* TDMAHf/Ru(0001) adsorption system (bare surface), molecular adsorbate, areal density 0.99 nm⁻²: r²SCAN+rVV10 surface distortion energy 0.52 eV, adsorbate deformation energy 1.30 eV, interaction energy between the distorted adsorbate and distorted surface -5.76 eV, Ec^nl contribution to E_ads -1.54 eV